DFT results

- Lu2SbTe (Fd-3m): SCAN+rVV10 (remark: doubtful: it includes the strain energy of another functional's geometry) formation energy -1.17 eV per atom
- InGaSb2 (R-3m): SevenNet-l3i5 (machine-learned potential) (remark: without LO-TO splitting) highest zone-center phonon frequency 101 cm⁻¹
- Mn5Pt4Au (P4/mmm), ferromagnetic: r²SCAN net magnetic moment 2.24 μB per atom
- VHfS2Se2 (P-3m1): HSE net magnetic moment 0.17 μB per atom
- MoSi7C8 (P3m1): PBEsol+DMFT computed band gap 0.00 eV
- NaC9H7O7 (P-1), -1% [001] uniaxial strain: HSE computed smallest direct gap 4.492 eV
- ZFO (Imma): PBEsol+DMFT largest lasting moment of a d shell in the paramagnet 4.720 μB, largest instantaneous moment of a d shell 4.746 μB
- CrPt2Cd (P4/mmm), keeping the CrPt2Ag lattice: BEEF-vdW computed band gap 0.00 eV